{"compound": "NbHfC2", "space_group": "R-3m, no. 166", "system": "element: C", "method": "r2SCAN, initial state alone", "mean initial-state EB(C 1s) [eV]": 283.55, "site-to-site spread (max − min) of C 1s binding energies in the initial-state approximation [eV]": 0.00}